Compound & Case & Theory & Remark & Result \\
\hline
α-cristobalite SiO2(101) slab bearing 4.9 single silanols (≡Si-OH) per square nanometer of surface & band of the C-H stretch of CH bonded to two C and Hf (5 modes per cell) at the reacting site after the step O-Hf(C5H5)(NMe2)2* → O-HfH(C5H5)(NMe2)* + MeN=CH2 (earlier: HfCp(NMe2)3 binds at O-H and loses NMe2 as HNMe2), simulation cell of 1.6 nm² & DFT-PBEsol & the product may have lower forms & mean length of the bonds involved in the stretch 1.091 Å \\
Si(001)-(2×1):H surface (termination intact outside the sites involved) & band of the Si-H stretch of SiH bonded to two Si (one mode per cell) at the reacting site after the step Cl* + H* → HCl(g) (with both atoms from the first of two neighbouring top atoms that aren't dimerised (SiH-Cl and SiH-H); each site atom also has an outer H), simulation cell of 2.4 nm² & r²SCAN+rVV10 & the product may have lower forms & mean length of the bonds involved in the stretch 1.492 Å; bond-projected interatomic force constant in Cartesian coordinates 16.2 eV/Å² \\